Computed values

AM05 predicts that PdPtSi2 (Pmc21, no. 26) (+1% biaxial strain parallel to (001)) has a density of states within about 0.2 eV of the Fermi level of 0.245 states/eV per atom.

LDA (VWN) predicts that Al2NP (R-3m, no. 166) has a density of states within about 0.2 eV of the Fermi level of 0.205 states/eV per atom and a mean Fermi velocity of 8.245 10⁵ m/s.

GGA-PBEsol gives Mo3Ga (Cmmm) a density of states within about 0.2 eV of the Fermi level of 0.580 states/eV per atom and a mean Fermi velocity of 5.480 10⁵ m/s.

DFT-LDA predicts that ordered In0.5Al0.5 (Cmmm, no. 65) has a density of states within about 0.2 eV of the Fermi level of 0.406 states/eV per atom and a mean Fermi velocity of 14.54 10⁵ m/s.

DFT-LDA predicts that FeRu (Cmmm, no. 65) has a density of states within about 0.2 eV of the Fermi level of 1.416 states/eV per atom, a mean Fermi velocity of 3.499 10⁵ m/s, a spin polarisation near the Fermi level of -3.75 % and a largest spin moment on one atom of 2.505 μB.

GGA-PBEsol predicts that Ni2LaP2 (I4/mmm, no. 139) has a density of states within about 0.2 eV of the Fermi level of 0.384 states/eV per atom.

PBE+D3(BJ) gives Ga2S2Se (P-3m1, no. 164) a density of states within about 0.2 eV of the Fermi level of 0.426 states/eV per atom.

GGA-PBEsol predicts that Fe3Al (Fm-3m) (at 2.5 GPa) (remark: doubtful: the average over energy may be far from the value at the Fermi level itself, and can even change the other way) has a density of states within about 0.2 eV of the Fermi level of 0.894 states/eV per atom and a spin polarisation near the Fermi level of -29.86 %.

rev-vdW-DF2 gives PdZrSe4 (P2/m, no. 10) a density of states within about 0.2 eV of the Fermi level of 0.306 states/eV per atom.

r²SCAN predicts that AlV (P4/mmm, no. 123) has a density of states within about 0.2 eV of the Fermi level of 0.628 states/eV per atom and a mean Fermi velocity of 3.871 10⁵ m/s.

GGA-PBEsol predicts that NiSi2 (Fm-3m, no. 225) (under biaxial strain of -2.4% in the (110) plane, other dimensions fixed) has a density of states within about 0.2 eV of the Fermi level of 0.288 states/eV per atom, a mean Fermi velocity of 6.236 10⁵ m/s, an energy relative to the unstrained cell of 17.87 meV/atom and a mean in-plane stress, positive in tension of -9.792 GPa.

GGA-PBEsol predicts that Heusler GaMnCo2 (Fm-3m, no. 225) (uniaxial [110] strain of +1.5%) has a density of states within about 0.2 eV of the Fermi level of 0.552 states/eV per atom, a mean Fermi velocity of 1.929 10⁵ m/s, a spin polarisation near the Fermi level of 75.04 %, a largest spin moment on one atom of 2.580 μB, an energy relative to the unstrained cell of 1.900 meV/atom and a uniaxial stress, positive in tension of 3.765 GPa. In the lab, unstrained GaMnCo2 (L21, Fm-3m) shows an ordered moment of 3 μB (for Mn).

GGA-PBEsol gives MnTiSr2O6 (P4/mmm, no. 123) (+1.6% biaxial strain parallel to (001)) (remark: not the ground state; doubtful) a density of states within about 0.2 eV of the Fermi level of 0.107 states/eV per atom and a spin polarisation near the Fermi level of 95.89 %.

GGA-PBEsol predicts that AlInAsSb (R3m, no. 160) (remark: doubtful) has a density of states within about 0.2 eV of the Fermi level of 0.040 states/eV per atom.

r²SCAN gives Al4SbN3 (Cm, no. 8) (constrained to the Al4AsN3 lattice) a density of states within about 0.2 eV of the Fermi level of 0.131 states/eV per atom.

r²SCAN gives MoAlNb (P3m1, no. 156) a density of states within about 0.2 eV of the Fermi level of 0.454 states/eV per atom and a mean Fermi velocity of 4.229 10⁵ m/s.